disordered RuO2 layer on Ru(0001), with 3.8 OH per nm² (a model of ruthenium's native oxide), full inhibitor layer of butylphosphonic acid (bound by BuPO3H2 + OH* → PC4H10O3* + H2O), 1.57 nm² cell, 3.8 molecules per nm²
functional: r²SCAN+rVV10
remark: one patch of a glass that a learned potential made; sensitive to the site; some protons have moved
mean O–Ru bond distance between adsorbate and surface: 2.10 Å
mean Q_Bader of a molecule's largest adsorbed fragment: -0.51 e
Δμ per cell vs. the uninhibited surface (positive for positive end outward): 0.41 e Å